Computed values

According to PBEsol, the band of the Zn-O stretch of O bonded to Ga, In and Zn (mixed with the In-O stretch of O bonded to Ga, In and Zn; skeletal bend at Ga bonded to five O; one mode per cell) at the reacting site after the step O-H* + ZnEt2 → O-ZnEt* + C2H6 on amorphous InGaZnO4 with 6.9 OH per nm² (1.2 nm² cell) (remark: not checked against measurements; one small patch, and a learned potential made the glass; the product may have lower forms) has an infrared intensity (per cell, field normal to the surface) of 77 km/mol.

According to LAK on r²SCAN geometries, an H atom (neighbours In at 1.90 Å (which has 4 O), In at 2.04 Å (5 O); nearest O at 2.57 and 2.64 Å) at interstitial H (charge -1; as H on metal; nearest metals In at 1.9 Å, In at 2.0 Å, In at 2.8 Å, In at 3.0 Å and In at 3.3 Å) in In2O3 in the amorphous state (remark: such values missed their lab check, which had only other elements; a learned potential made the glass; usually not the lowest form at this charge) has a quadrupole coupling C_Q of ²H of 0.058 MHz and a field-gradient asymmetry η of 0.15.

At the r²SCAN+rVV10 level, the reaction Cl* + H* → HCl(g) (recombinative desorption) at neighbouring atoms of two dimers in one row (Si-Cl and Si-H) on Si0.25Ge0.75(001) 2×1 surface with spectator H adatoms away from the reaction site (2.51 nm² surface cell) (remark: this method missed its lab check on barriers; a lower path may exist; one random arrangement of the alloy) shows an activation barrier of 3.03 eV, a reverse barrier (from the adsorbed products) of 0.06 eV and an overall barrier (largest rise from any state to a later one, desorption included) of 3.19 eV.

At the HSE06 level, a gallium atom occupying a silicon lattice site neighboring a gallium atom occupying a silicon lattice site in 4H-CSi (4H polytype, charge -1, spin 1/2, on the hexagonal site of Si and the hexagonal site of Si, about Cs symmetry, nucleus: Si with 4 C at 1.83 to 1.89 Å, 1.83 Å from the atom with the most spin) shows a net spin on the atom (in its Voronoi cell) of 0.002 electrons, a net s spin on the atom (in its PAW sphere) of -0.002 electrons, a net p spin on the atom (in its PAW sphere) of -0.006 electrons and a net d spin on the atom (in its PAW sphere) of 0.007 electrons.

According to r²SCAN+rVV10 on rescaled r²SCAN geometries, S trapped at a vacancy of O in tetragonal O2Ru (P4_2/mnm) (S coordinated by 3 Ru and 1 O, vacancy formation energy included, S referenced to S2 gas and removed O to elemental O) (remark: not checked against measurements; run without spin, though r2SCAN would give the crystal moments) has a solution energy (without zero-point energy) of 2.30 eV and a solution energy (with zero-point energy from r2SCAN) of 2.36 eV.

At the rev-vdW-DF2 level, the reaction Hf(N(CH3)2)2Cp(NH)* → Hf(N(CH3)2)2CpN* + H* on Hf/N-terminated HfN(100) (remark: this method missed its lab check) shows an activation barrier from the adsorbed reactant of 2.10 eV.

At the PBEsol + harmonic transition-state theory on rescaled r²SCAN geometries and vibrations level, F migration by the interstitial mechanism in NbN (P-6m2) (in the fastest direction, along [001], under 1 bar each of HF and H2, as if the solution stayed dilute and no compound formed) (remark: not checked against measurements) shows a log10 of the permeability in atoms/(m s) (100 °C) of -67.9, a log10 of the permeability in atoms/(m s) (400 °C) of -29.9 and a log10 of the permeability in atoms/(m s) (800 °C) of -12.2.

At the rev-vdW-DF2 level, Ir(MeCp)(chd) adsorbed on Ir(211) precovered with 1.6 (MeCp) per nm² (1.82 nm² cell, chd: 1,3-cyclohexadiene) (remark: this method missed its lab check on clean surfaces; an adsorbate's ring lies on the surface, and has nearly left its metal; an adsorbed state may be short-lived) shows a change in adsorption energy from the clean surface (positive if weaker) of 1.76 eV.

At the PBEsol ΔSCF on HSE06 geometries level, an Al atom (bonded to 1 H at 1.64 Å and 4 O at 1.82 to 1.92 Å; bonded to the added H; 2.5 Å into the amorphous Al2O3 from the interface) at interstitial H (charge -1; 3.1 Å into the amorphous Al2O3 from the interface) in a stack of bilayer of a-ZrO2 on top of a-Al2O3 (remark: atoms' shifts narrowly missed their lab check; one small model of the interface; includes a wider rearrangement of the stack; the frozen core made Al's shifts 12% off in test molecules) shows a core-level Al 2p binding-energy shift (relative to the same atom without the defect) of -0.92 eV, an initial-state part of the Al 2p shift (relative to the same atom without the defect) of -0.72 eV and a final-state (screening) part of the Al 2p shift (relative to the same atom without the defect) of -0.20 eV.

At the LAK ΔSCF on r²SCAN geometries level, a Ga atom (with a share of the trapped electrons; neighbours O at 1.88, 1.90 and 1.94 Å; H at 1.96 Å; nearest metal In at 2.74 Å; 1.61 Å from the defect) at an O vacancy holding one H (charge -1; as H on metal; the missing O was bonded to 2 In and 2 Ga; nearest metals Ga at 1.6 Å, In at 2.1 Å, Ga at 2.2 Å, In at 2.8 Å and Zn at 3.4 Å) in non-crystalline In–Ga–Zn oxide with [In]:[Ga]:[Zn] = 3:2:1 (remark: not checked against measurements; a learned potential made the glass; it may ionize in a larger cell; metals trap two of the electrons, and in HSE06 such forms are almost never as stable as charge +1; without the cell's charged background, about 0.2 eV higher per unit of positive charge) shows a core-level Ga 2p binding-energy shift (relative to its element's mean in the defect-free film) of -0.49 eV.

According to LAK on r²SCAN geometries, an O atom (bonded to 3 Ga; 3.95 Å from the defect) at an O vacancy with one H 3.0 Å away (charge -1; as H on metal; the missing O was bonded to 3 Ga; the metals nearest to the vacant site are Ga at 1.0 Å, Ga at 1.8 Å, Ga at 2.5 Å, Ga at 3.0 Å and Ga at 3.2 Å) in Ga2O3 in the amorphous state (remark: such values missed their lab check; a learned potential made the glass; metals trap two of the electrons; includes a lasting rearrangement of the glass) has a quadrupole coupling C_Q of ¹⁷O of 4.75 MHz.

According to r2SCAN, a C vacancy near the SiO2/SiC (4H) interface on the polar faces, structure model 3 (3.2 Å into 4H-SiC from interface 2 (C face, (000-1), 4H-SiC/SiO2), site bonded to 4 Si) (remark: one site in one model; includes a wider rearrangement of the stack; the carrier is trapped on other atoms nearby; involves a charge that breaks a bond of the interface's own; the same calculation in HSE06 missed its lab check) has a transition level above valence band of 4H-SiC (0/-2) of 2.22 eV.

At the HSE06 level, interstitial O near the interface of HfO2/SiO2 on Si(110) (1.6 Å into the amorphous HfO2 from interface 3, the second interface of SiO2 with HfO2, bonded to 2 Hf + 1 O at charge 0, bonded to 3 Hf at charge -2, Fermi level at the VBM of Si, against O2 molecules) (remark: one site in one model; the defect moves or rebonds away from this site; not checked against measurements) shows a formation energy (charge -2) of 0.19 eV.

At the PBEsol at r²SCAN's lattice level, Mg on Hf's site next to N on O's site in HfZrO4 (Pc) (polar orthorhombic phase, Hf and Zr in alternate (001) planes, charge -1, at a 3-fold site of O, C1 symmetry, local vibrational mode: the only one, mainly a stretch of O-N) (remark: its lab check passed, but had no case like this; may lie within the host's longitudinal optical band) shows a harmonic wavenumber of 836 cm-1.

According to HSE06 on r²SCAN geometries, the 28 In atoms in non-crystalline In–Ga–Zn oxide with [In]:[Ga]:[Zn] = 2:1:2 (pristine, quenched model 6) (remark: such values missed their lab check, which had only other elements; a learned potential made the glass) has a mean size of the quadrupole coupling C_Q of ¹¹⁵In (over all) of 200 MHz, a mean size of the quadrupole coupling C_Q of ¹¹⁵In (over the 4 bonded to 4 O) of 253 MHz, a mean size of the quadrupole coupling C_Q of ¹¹⁵In (over the 13 bonded to 5 O) of 211 MHz and a mean size of the quadrupole coupling C_Q of ¹¹⁵In (over the 11 bonded to 6 O) of 169 MHz.

At the DD-PBE0 on HSE06 geometries level, a nitrogen atom occupying an oxygen lattice site neighboring a fluorine atom occupying an oxygen lattice site in argutite (GeO2) (defect charge +1, electron spin 1/2, point symmetry close to C_2v) shows a net spin on all the F atoms of 0.00 electrons, a net spin on all the Ge atoms of -0.02 electrons, a net spin on all the N atoms of 0.90 electrons and a net spin on all the O atoms of 0.13 electrons.

At the r²SCAN+rVV10 level, the reaction Br(g) → Br(surface) on Br adsorbed on clean W(110), coverage 7.1 nm⁻² (0.85 nm² surface cell) (remark: this method missed its lab check) shows a mean reaction energy (from zero up to this coverage) of -3.85 eV.

At the PBEsol level, the band of the Si-O stretch of OH bonded to Si (mixed with the motion of the slab's own bonds; bend of OH bonded to Si; the higher in wavenumber of 2 such; 4 modes per cell) at the reacting site after the step O-H* + MoCl5 → O-MoCl4* + HCl on α-cristobalite SiO2(101) with 4.9 single silanols per nm² (1.6 nm² cell) (remark: such values missed their lab check in r2SCAN+rVV10; the product may have lower forms) shows a harmonic wavenumber (intensity-weighted mean) of 963 cm-1.

According to r²SCAN+rVV10//rev-vdW-DF2, the reaction TaF5* → TaF4* + F* on Al-terminated Al3Ta(110) precovered with 7.2 CH3 per nm² (1.4 nm² cell) (remark: the same calculation in rev-vdW-DF2 missed its lab check on clean surfaces' barriers; an adsorbed state may be short-lived; the layer has a lower arrangement that the search missed; the saddle has no imaginary mode on a rigid slab; the layer rearranges into a lower form than its reference) has an activation barrier from the adsorbed reactant of 0.28 eV.

According to PBEsol, Si-doped t-Hf0.25Zr0.75O2 (P42/nmc, 3.12% Si on cation sites) (σ = 0, single SQS configuration, Zr24Hf7SiO64) (remark: not checked against measurements) has a computed band gap (counting any defect levels) of 4.1 eV.

According to r2SCAN, a gallium atom occupying a zinc lattice site in orthorhombic ordered Mg0.5Zn0.5O (Pmc2_1) (atomically ordered alloy) has a Bader charge of the Ga atom (defect charge +1) of 1.91 e.

According to rev-vdW-DF2, the band of the umbrella of CH3 bonded to Al (one mode per cell) at the reacting site after the step AlMe3 → AlMe2* + Me* on clean Ru(0001) surface (cell area 1.0 nm²) (remark: not checked against measurements; the product may have lower forms) has an infrared intensity (per cell, field normal to the surface) of 4.1 km/mol.

At the rev-vdW-DF2 on r²SCAN+rVV10 geometries level, one Cd atom on free-standing monolayer 1H-MoTe2 with one Mo vacancy (remark: not checked against measurements; assumes that the spin changes freely) shows a barrier to pass through the sheet from its deepest site of 1.12 eV.

At the r2SCAN level, a nitrogen substitutional neighboring an aluminum substitutional in Ge (total magnetic moment 1 μB for q = -1 and 0 μB for q = -2) (remark: one charge is never the lowest (negative U); the carrier changes its orbital on the way; such barriers missed their lab check, and real ones can be far lower) shows a classical capture barrier from the configuration-coordinate curves (electron capture at charge -1) of 0.03 eV, a Marcus capture barrier (electron capture at charge -1) of 0.02 eV and a Marcus capture barrier (hole capture at charge -2) of 0.02 eV.

According to HSE06, indium interstitial migration in wurtzite BeO (path: the lowest for long-range travel, charge +1) (remark: a rival form or path lies close; not checked against measurements) has a migration volume (positive if pressure raises the barrier) of 4.1 Å³, a slope of the migration barrier with tensile biaxial strain in the (001) plane of -2 meV/%, a slope of the migration barrier with tensile strain under uniaxial stress along [100] (minimum over orientations) of -15 meV/% and a slope of the migration barrier with tensile strain under uniaxial stress along [100] (maximum over orientations) of 20 meV/%.

According to r²SCAN on HSE06 geometries, a sulfur atom occupying a nitrogen lattice site neighboring an iron atom occupying a gallium lattice site in GaN (charge 0, spin 2, about Cs symmetry, nucleus: Ga with 4 N at 1.90 to 1.97 Å, 3.27 Å from the atom with the most spin, mean of 2 alike) has a quadrupole coupling eQVzz/h of ⁶⁹Ga of -13.4 MHz and a net spin on the atom (in its Voronoi cell) of 0.006 electrons.

According to r²SCAN-D4//ωB97X-D3(BJ), the protonolysis reaction MoO(CH3O)3Cl(g) + CH3OH(g) → MoO(CH3O)4(g) + HCl(g) (remark: the same calculation in ωB97M-V missed its lab check on transition metals' reaction enthalpies) has a reaction enthalpy at 298 K of 23.3 kJ/mol.

According to r²SCAN on HSE06 geometries, Ge on La's site next to Ge on La's site in hexagonal La2O3 (P-3m1) (charge +1, spin 1/2, about C1 symmetry, nucleus: O with 1 Ge at 1.80 Å and 3 La at 2.52 to 2.72 Å, 1.8 Å from the atom with the most spin, mean of 2 alike) (remark: this charge is never the stable one) has a quadrupole coupling eQVzz/h of ¹⁷O of -5.00 MHz and a net spin on the atom (in its Voronoi cell) of 0.097 electrons.

According to ωB97M-V/SMD//B3LYP-D4 with no outer waters, [Pb(C4H5O6)(H2O)4]⁺(aq) (roughly square pyramidal, singlet, ligand bound by 1 carboxyl O, protonated at alcohol O ×2 and carboxyl O; ligand, in any protonation state: L-tartrate) has an intrinsic atomic orbital charge on Pb of 1.36 e, an intrinsic atomic orbital charge on the L-tartrate ligand of -0.68 e, a mean intrinsic atomic orbital charge per water ligand of 0.08 e and an intrinsic atomic orbital charge on the most positive H of 0.428 e.

According to rev-vdW-DF2, the band of the antisymmetric N-H stretch of hydrogen-bonded NH2 bonded to Si (one mode per cell) at the reacting site after the step N-H* + HfCl4 → N-HfCl3* + HCl on β-Si3N4(10-10) with NH2 and NH coverages of 4.5 and 4.5 nm⁻² (cell area 1.3 nm²) (remark: the product may have lower forms) has a mean length of the stretching bonds of 1.025 Å.

According to optB88-vdW//rev-vdW-DF2, MoF6 adsorbed on Mo(110) with an Al precoverage of 14.3 nm⁻² (surface cell area 1.12 nm²) (remark: the same calculation in rev-vdW-DF2 missed its lab check on clean surfaces; an adsorbed state may be short-lived) has an adsorption energy (negative if bound) of -3.79 eV and a change in adsorption energy from the clean surface (positive if weaker) of -0.98 eV.

At the rev-vdW-DF2 level, the surface step AlH3I* + Cu* → AlH2I* + CuH* on the Al/Cu-terminated (101) surface of θ-CuAl2 (remark: this method missed its lab check) shows an activation barrier from the separately adsorbed reactants of 0.39 eV.